{"formula": "Ag2SiSeS2", "sg": "Cmc21", "xc": "r2SCAN+rVV10", "calculated E_g [eV]": 1.47}
{"formula": "GdScO3", "sg": "Pnma", "xc": "r²SCAN", "E_f [eV per atom]": -3.80}